Calculated properties

compound & space group & case & method & remark & ²⁷Al principal hyperfine constant A$_{ii}$ (smallest in magnitude) [MHz] & aluminum-27 A-tensor principal value ranked second by magnitude [MHz] & principal ²⁷Al hyperfine coupling of largest magnitude [MHz] \\
\hline
wurtzite aluminium nitride & P6$_{3}$mc, #186 & C on the N site next to Ti on the Al site, charge -1, spin 1/2, about Cs symmetry, nucleus: Al with 4 N at 1.85 to 1.91 Å, 3.14 Å from the atom with the most spin, mean of 2 alike & HSE & the isotropic part lacks core polarization & 7.92 & 9.16 & 11.7 \\